DFT (r2SCAN) run on AgSi (P2₁/m, monoclinic), with the lattice vectors of MgSi finished: mean nearest-neighbour distance = 2.427 Å, ⟨dNN⟩ (Ag site, 6-fold coordination) = 2.895 Å
DFT (r2SCAN) run on Ba₂ScAsS₅O (I4mm, tetragonal) (remark: doubtful: the cell and its end members may not have kept one structure) finished: formation energy referenced to the Fm3̄m phases of Ba₂ScAsO₆ and Ba₂ScAsS₆ = 41.94 meV atom⁻¹
DFT-PBEsol run on RbNa2CuO2 (I4mm) (remark: doubtful) finished: cell parameter along the c axis = 10.42 Å
MACE-MPA-0 (machine-learned potential) run on Li2TiSe3 (Imm2) finished: bulk modulus B0 = 23 GPa
DFT-PBEsol run on wurtzite BP, -0.8% strain applied along the [112̄0] axis finished: minimum optical phonon frequency ω_min at the Γ point (imaginary modes negative) = 209.6 cm^-1
PBE0 run on MgZnS₂ (Pmc2₁, orthorhombic) finished: calculated E_gap = 4.58 eV
DFT (r2SCAN) run on LaPbO₂Br (I4mm, tetragonal) finished: E_f = -2.52 eV per atom
RS-DDH run on Be₂SSe (I4̄2d, tetragonal), -0.8% strain applied along the [100] axis finished: calculated direct band gap = 3.961 eV
PET-OMat-S (machine-learned potential) run on Ga₅PAs₃Sb (R3m, rhombohedral) finished: elastic stiffness constant C44 = 33.25 GPa, Poisson's ratio (Voigt–Reuss–Hill average) = 0.234, theoretical Vickers hardness (Hv, empirical model) = 5.567 GPa, speed of sound (longitudinal, polycrystalline) = 4.638 km/s, transverse sound velocity vt of the polycrystalline aggregate = 2.732 km/s, Debye temperature (elastic) = 310.7 K
HSEsol+SOC run on AlNb2C2 (Immm) finished: average volume per atom = 12.1 Å³/atom
hybrid DFT (HSE06) run on MgLaAg2 (R-3m) finished: average volume per atom = 24.4 Å³/atom
DFT-PBEsol run on HgMg3Te4 (Amm2) finished: minimum optical phonon frequency ω_min at the Γ point (imaginary modes negative) = 22.25 cm^-1
DFT (r2SCAN) run on CaGeN (P4/nmm), +2% uniaxial strain along [001] finished: minimum optical phonon frequency ω_min at the Γ point (imaginary modes negative) = 126.5 cm^-1
DFT-PBEsol run on TiMn2O6 (P-31m) (remark: not the ground state) finished: directionally averaged hole effective mass (harmonic mean) = 1.245 m_e, largest atomic spin magnetic moment = 2.446 μ_B
DFT-PBEsol run on CdHgZn4Te6 (P3m1) finished: bulk modulus B0 = 46 GPa
DFT (r2SCAN) run on In₃GaPSb₃ (Pm, monoclinic), [001]–[010] shear strain: +4.5% finished: strain energy Es = 5.415 meV atom⁻¹, shearing stress = 1.252 GPa
hybrid DFT (HSE06) run on VGaRu₂ (P4/mmm, tetragonal) finished: E_f = -0.61 eV per atom
hybrid DFT (HSE06) run on Al5AsSb4 (R3m), +3% uniaxial strain along [1-100], other dimensions held finished: minimum optical phonon frequency ω_min at the Γ point (imaginary modes negative) = 41.46 cm^-1
WC run on Ca₃PBr₃ (Pm3̄m, cubic) finished: directionally averaged hole effective mass (harmonic mean) = 0.397 m_e
r²SCAN+D3(BJ) run on HfTi₂S₆ (P3̄1m, trigonal), -1% (0001) biaxial strain finished: out-of-plane strain normal to (0001) = 0.411 %
PBEsol+DMFT run on TaVSn2 (I4mm) finished: maximum dynamically screened moment of a d shell in the paramagnetic state = 0.405 μ_B, largest equal-time local magnetic moment of any d shell = 1.886 μ_B, effective mass enhancement = 1.243
MACE-MPA-0 (machine-learned potential) run on HfPd₂O₆ (P3̄1m, trigonal) finished: Hill shear modulus = 79.47 GPa, E_VRH = 210.3 GPa, elastic stiffness constant C11 = 310.8 GPa, elastic stiffness constant C12 = 156.3 GPa, elastic stiffness constant C13 = 160.6 GPa, elastic stiffness constant C33 = 226.8 GPa
r²SCAN+rVV10 run on Ca₂CuNi₂ (Immm, orthorhombic) finished: average volume per atom = 18.0 Å³/atom
hybrid DFT (HSE06) run on Zn₂SSe (R3m, rhombohedral), +1% (0001) biaxial strain finished: calculated E_gap = 2.61 eV